We ran Stillinger-Weber (force field) on wurtzite GaN (+1.5% biaxial strain in the (0001) plane) and found that its strain energy E_s is 6.531 meV atom⁻¹ and its average in-plane normal stress (+ tensile, − compressive) is 5.995 GPa.